Cu3AsS2Se2 in Fmm2, Sb substituting for As, 1 in 4; r²SCAN; unit cell dimension a: 7.626 angstrom; cell parameter along the b axis: 7.733 angstrom; unit cell dimension c: 10.86 angstrom; average distance from the dopant site to its 4 nearest neighbors: 2.501 angstrom; change in average atomic volume: 1.598 %
TiNbCo16 in C2/m; r²SCAN (remark: doubtful); ρ: 8.796 g/cm3; average nearest-neighbor distance: 2.429 angstrom; unit cell dimension a: 8.370 angstrom; cell parameter along the b axis: 7.577 angstrom; unit cell dimension c: 7.130 angstrom; conventional unit-cell parameter β: 115.2 degrees
TiTaCN in R3m, (11-20) surface, 4.6 Å film; BEEF-vdW; work function Φ: 4.11 eV
CoPd in P-3m1, trigonal, (10-10) surface, slab thickness = 6.8 Å; HSE06 (remark: doubtful: it includes the strain energy of another functional's geometry); surface energy σ: 1.61 J/m^2